| Formula | Space group | Case | Functional | Remark | Work function φ [eV] |
|---|---|---|---|---|---|
| NbCu2Zn3(110) surface | P4/mmm | 4.0 Å slab | r²SCAN+SOC | - | 4.4 |
| SrPtZn(100) surface | P4/nmm | 10.8 Å slab | r²SCAN | - | 3.0 |
| W5RuPt4(101) surface | P4/mmm | 10.8 Å slab | vdW-DF3-opt1 | - | 5.1 |
| Ba2InPbP | - | (010)-oriented slab, ca. 10 Å thick, in the ordered crystal's own setting, outermost In sites occupied by Ga | optPBE-vdW | - | 3.3 |
| MoNiB2 | - | (001) film, about 13 Å thick (on the ordered crystal's own axes), with Pt for the outermost Ni | vdW-DF | - | 4.7 |
| CrCo5 | - | (100)-oriented slab, ~7 Å thick ({110} of the parent cubic lattice), outermost Co replaced by Rh | PBEsol | doubtful | 4.7 |
| SrLa2Cu6 | - | (10-10)-oriented slab, ~13 Å thick ({11-20} of the parent hexagonal lattice), outermost Cu replaced by Ni | r²SCAN | - | 3.2 |
| HfV6Sn6(10-11) surface | P6/mmm | 12.4 Å slab | r²SCAN | - | 4.4 |
| YbRu2Si2 | I4/mmm | (100) surface, 4.1 Å film | BEEF-vdW | - | 4.4 |
| MnAu2Sn6 | Immm | (110) surface, 11.1 Å film | PBEsol | - | 4.3 |
| Mg4ZnGa | - | (110)-oriented slab, thickness ≈ 12 Å, Al substituted for the outermost Ga | PBEsol | - | 3.9 |
| NbPd | - | (101) film, about 9 Å thick ({111} on the underlying cubic axes), with Cd for the outermost Nb | r²SCAN | - | 4.3 |